formula, system, theory, remark, k_B T² d ln k/dT for the reaction from the adsorbed state at 400 °C [eV], log10[k(400 °C)/s⁻¹] for the adsorbed precursor state reacting, log10(k_rev/s⁻¹) at 400 °C, log10 γ (γ = reaction probability per collision) at 400 °C
pristine W(110), "reaction MoO2Cl2 → MoOCl2* + O* at a full inhibitor layer of acetylacetone (enol) (bound by Hacac → C5H7O2* + ½ H2; 2.7 per nm²), lateral cell area 1.48 nm², under 10 Pa of gas", transition-state theory on optB88-vdW//r²SCAN+rVV10, "not checked against measurements; from a constrained structure, not a true saddle; the rate leaves out the wait in a deeper state, so may be far too fast; the top may be a constrained point on the way into the layer; with estimated vibrations", 0.54, 8.1, -4.7, -4.3